Computed values

MgZnCd5Te7 [Cm], at 3 GPa
functional: HSE12
calculated lowest direct band-gap energy E<sub>dir</sub>: 2.313 eV

HfNb3S6 [R-3]
functional: HSE06
unit-cell parameter a: 9.268 Å
lattice parameter c: 17.05 Å
theoretical density: 5.103 g cm⁻³
mean nearest-neighbour distance: 2.436 Å
average distance from Nb to its 9 nearest neighbors: 2.738 Å

HgPb2Br4 [C2/m]
functional: PET-OMAD-S (machine-learned potential)
minimum optical phonon frequency ω<sub>min</sub> at the Γ point (imaginary modes negative): 15.78 1/cm

TaTiN2 [P31m]
functional: BEEF-vdW
volume: 11.1 Å3/atom

HfPd<sub>3</sub>Zn<sub>2</sub> [P4/mmm]
functional: optB86b-vdW+SOC
mean density of states in a window of roughly ±0.4 eV centred on E<sub>F</sub>: 0.453 states/eV per atom

Hf<sub>2</sub>Ta<sub>2</sub>CN<sub>3</sub> [P4mm], on the lattice of Hf2Zr2CN3
functional: optB88-vdW
mean density of states in a window of roughly ±0.2 eV centred on E<sub>F</sub>: 0.357 states/eV per atom

inverse perovskite La<sub>3</sub>InO
functional: r2SCAN
mean density of states in a window of roughly ±0.2 eV centred on E<sub>F</sub>: 0.628 states/eV per atom
direction-averaged ω<sub>p</sub>: 3.767 eV
mean ρ<sub>0</sub> × λ over crystal directions: 18.69 10⁻¹⁶ Ω m²

B<sub>4</sub>P<sub>3</sub>Sb [Amm2], +0.75% uniaxial strain along [001]
functional: r2SCAN
remark: without LO-TO splitting
highest Γ-point phonon frequency: 786 1/cm

ScAg<sub>2</sub>Ga [P4/mmm]
functional: HSE12
volume: 18.9 Å3/atom

MgO2 [Pa-3], -1% biaxial strain in the (001) plane
functional: AM05
volume: 9.5 Å3/atom

Mg<sub>2</sub>ScSn [P4/mmm], +2.4% biaxial strain in the (001) plane
functional: PBEsol
volume: 22.0 Å3/atom

Nb<sub>2</sub>Tl [I4/mmm]
functional: HISS
remark: without LO-TO splitting
highest Γ-point phonon frequency: 223 1/cm